Y2SnTe (space group I41/amd) was studied in r2SCAN+rVV10, where its V/N equals 29.6 Å³/atom.
Within r2SCAN, a neutral v(Ni) center in NiPdTe (space group Pnma) (Ni-rich) is found to have a defect formation energy of -0.06 eV.
A (010)-oriented surface of TcIr2 (space group Cmcm) was studied in r2SCAN, where its E_surf equals 3.09 J m⁻².
Ta2Nb5 (space group I4/mmm) was studied in r2SCAN+rVV10, with faces that a learned potential relaxed and DFT didn't, where its nanoparticle formation energy ΔE_f at a size of 5 nm, using slab models relaxed only with a machine-learned interatomic potential equals 0.370 eV per atom.
Within r2SCAN, a (100)-oriented surface of Ca3InO (space group Pm-3m) (remark: on the Ca2O side of (100), N next to Ca, H to Ca and O) is found to have a r2SCAN NH3* dissociation barrier of 0.60 eV and an E_TS(NH3 dissociation, r²SCAN) of -0.018 eV.
CaSeO4 (space group I41/a) was studied in HSE06, where its formation enthalpy equals -1.69 eV per atom. Experiment gives CaSeO4 (phase not stated) a formation enthalpy of -265.25 kcal/mol (298 K).
Within r2SCAN, CrCu3Si8P12 (space group P1) is found to have a B_0 of 101 GPa.
Within HSE06, BaZnSnS4 (space group Fdd2) is found to have a calculated energy band gap of 3.42 eV. Measurements on it find a band gap of 3.25 eV (orthorhombic).